We ran SevenNet-0+D3(BJ) (machine-learned potential) on ordered CuIn0.5Al0.5O2 (#44) (-1% biaxial strain in the (100) plane) and found that its atomic volume is 11.8 Å3/atom.
When ordered Ba0.5Sr0.5NbO3 (#123) (at 5 GPa) is calculated with r2SCAN meta-GGA, the calculated electronic band gap is 0.00 eV.
We ran GGA-PBEsol on ordered Ge0.375Si0.625 (#38) (+3% biaxial strain in the (001) plane) and found that its E(ε) − E(0) is 16.84 meV per atom and its mean in-plane stress σ∥ (positive = tensile) is 4.074 GPa.
When lithium strontium tantalum telluride (Li2SrTa2Te7) (#139) is calculated with SevenNet-l3i5 (machine-learned potential), the E_f is -0.51 eV atom⁻¹.